{"formula": "non-crystalline InGaZnO4 formed by cooling at 3 kelvin per picosecond", "case": "Zn atom (bonded to 4 O and 1 H; to 4 O without the defect; 1.69 Å from the defect) at interstitial H (charge -1; as H on metal; nearest metals Zn at 1.6 Å, Zn at 1.7 Å, Ga at 2.7 Å, In at 2.9 Å and In at 3.3 Å)", "xc": "HSE06 on r2SCAN geometries", "remark": "such values missed their lab check; a learned potential made the glass; usually not the lowest form at this charge", "quadrupole coupling C_Q of ⁶⁷Zn [MHz]": 20.1}